First-principles data

r²SCAN+rVV10 predicts that an O atom (bonded to 3 Pt of the surface) of the adsorbed product of the step OMe* → O* + CH3* (earlier: OMe is adsorbed alone) on bare Pt(111) slab (0.94 nm⁻² coverage) (remark: the program warned about the relaxation's electronic state; the product may have lower forms) has a shortest O–Pt bond length to the surface of 2.00 angstrom, a d_max(O–Pt) to the surface of 2.07 angstrom and a Δz above the uppermost heavy atom of the adsorbate-free surface of 1.1 angstrom.